DFT results

Q: What does r2SCAN give for Sc6AlInN8 (Cm) (remark: doubtful: it includes the strain energy of another functional's geometry)?
A: The energy of mixing from Sc3InN4 and Sc3AlN4 in the C2/m structure is 0.038 meV/atom.